First-principles data

Calculations on KNaCuSi4O10 (P-1) with r²SCAN and HSE06 yield a largest ωLO among the polar modes of 1195 cm^-1.

With r2SCAN, we obtain for Ba2PbO3 (P-1) a Ba RMS displacement per axis at 298 K of 0.109 angstrom, a Pb RMS displacement per axis at 298 K of 0.106 angstrom and an O RMS displacement per axis at 298 K of 0.131 angstrom.